Task: estimate the r²SCAN+SOC result for P substituting for C in Hf4TiC2N3 [Immm] (1 in 6).
Answer: density of states within about 0.4 eV of the Fermi level 0.323 states/eV per atom

Q: What does HSE06 give for a neutral Ag vacancy in AgAu3Cu2Sn2 [Pm] (32-atom cell)?
A: The density of states within about 0.4 eV of the Fermi level is 0.289 states/eV per atom.

Task: estimate the HISS result for a neutral Sr vacancy in Sr2CuO2Cl2 [I4/mmm] (35-atom cell).
Answer: density of states within about 0.4 eV of the Fermi level 0.115 states/eV per atom

Task: estimate the PBEsol result for the Pd_Ru defect (site 2 of 3) in tetragonal Al6NiRu5 [P4/mmm] (1 in 20).
Answer: density of states within about 0.4 eV of the Fermi level 0.608 states/eV per atom

Task: estimate the SCAN+rVV10 result for orthorhombic AuPt5Mg2 [Pbam].
Answer: density of states within about 0.4 eV of the Fermi level 0.678 states/eV per atom

Task: estimate the OFR2 result for rhombohedral Zn2Au2Pd [R-3m].
Answer: density of states within about 0.4 eV of the Fermi level 0.244 states/eV per atom

Q: What does PBEsol give for the neutral Ni_i defect in cubic CuNiTe [F-43m] (24-atom cell)?
A: The density of states within about 0.4 eV of the Fermi level is 0.518 states/eV per atom.

Task: estimate the HSE12 result for the Cr_Fe defect in tetragonal FeScGe [P4/nmm] (1 in 8).
Answer: density of states within about 0.4 eV of the Fermi level 0.272 states/eV per atom, spin polarisation near the Fermi level -18.30 %, net spin moment of the cell 24.03 μB and largest spin moment on one atom 3.258 μB

Q: What does optPBE-vdW give for the neutral V_Ge defect (site 1 of 4) in orthorhombic Ir4Ba3Ge16 [Fmmm] (46-atom cell)?
A: The density of states within about 0.4 eV of the Fermi level is 0.407 states/eV per atom.

Q: What does r2SCAN give for orthorhombic Au4Ta2Nb3Zr [Amm2]?
A: The density of states within about 0.4 eV of the Fermi level is 0.652 states/eV per atom and the energy of mixing from Nb2TaAu2 and Zr2TaAu2 in the I4/mmm structure is -1.629 meV/atom.

Q: What does PBEsol give for the Ga_Zn defect in rhombohedral Zn2Ir3 [R-3m] (1 in 14)?
A: The density of states within about 0.4 eV of the Fermi level is 0.673 states/eV per atom.

Task: estimate the r²SCAN+SOC result for the Br_Se defect (4-fold site) in Chevrel-phase BiMo6Se8 (1 in 16) (remark: doubtful: the cells may differ in a second way, such as a distortion that only some of them made, so their differences needn't come from the stated change).
Answer: density of states within about 0.4 eV of the Fermi level 0.379 states/eV per atom

Q: What does r2SCAN give for PuH3 [P63/mmc] (remark: not the ground state)?
A: The density of states within about 0.4 eV of the Fermi level is 0.329 states/eV per atom, the spin polarisation near the Fermi level is 95.92 % and the largest spin moment on one atom is 4.918 μB.

Task: estimate the HSE06 result for the Ni_Zn defect in tetragonal ZnAu2Pt [P4mm] (1 in 8).
Answer: density of states within about 0.4 eV of the Fermi level 0.263 states/eV per atom

Task: estimate the r²SCAN+SOC result for the Nb_Zr defect (next to 6 P) in rhombohedral Zr4P3S [R-3m] (1 in 16) (remark: doubtful: the cells may differ in a second way, such as a distortion that only some of them made, so their differences needn't come from the stated change).
Answer: density of states within about 0.4 eV of the Fermi level 0.414 states/eV per atom

Task: estimate the SOGGA result for rhombohedral Zn6Au8Pd [R-3] (remark: doubtful).
Answer: density of states within about 0.4 eV of the Fermi level 0.296 states/eV per atom

Q: What does PBEsol give for the W_Cr defect in cubic Fe2CrV [F-43m] (1 in 8)?
A: The density of states within about 0.4 eV of the Fermi level is 1.058 states/eV per atom, the spin polarisation near the Fermi level is 22.52 %, the net spin moment of the cell is 24.2 μB and the largest spin moment on one atom is 1.849 μB.

Task: estimate the PBEsol result for a neutral N vacancy in La2YGaN [P4/mmm] (30-atom cell).
Answer: density of states within about 0.4 eV of the Fermi level 0.684 states/eV per atom

Q: What does r²SCAN+rVV10 give for La2Co3CuAs4 [P-4m2]?
A: The density of states within about 0.4 eV of the Fermi level is 0.397 states/eV per atom, the spin polarisation near the Fermi level is -5.53 % and the largest spin moment on one atom is 1.692 μB.

Task: estimate the BEEF-vdW result for Hf5Sn3 [P63/mcm].
Answer: density of states within about 0.4 eV of the Fermi level 0.647 states/eV per atom

Task: estimate the r2SCAN result for the neutral V_Ge defect (3-fold site) in monoclinic Au2Sr2Ge3 [P2_1/m] (28-atom cell).
Answer: density of states within about 0.4 eV of the Fermi level 0.352 states/eV per atom

Q: What does r2SCAN give for orthorhombic Zn2PdAg3Mg2 [Fmmm]?
A: The density of states within about 0.4 eV of the Fermi level is 0.289 states/eV per atom and the highest zone-centre vibration of the computed cell is 276.0 cm⁻¹.

Task: estimate the r2SCAN result for the neutral V_Pd defect in cubic BiPd6O8 [Fm-3m] (30-atom cell).
Answer: density of states within about 0.4 eV of the Fermi level 0.211 states/eV per atom

Q: What does r2SCAN give for a neutral Ge vacancy in TaCuGe [Pnma] (24-atom cell)?
A: The density of states within about 0.4 eV of the Fermi level is 0.339 states/eV per atom.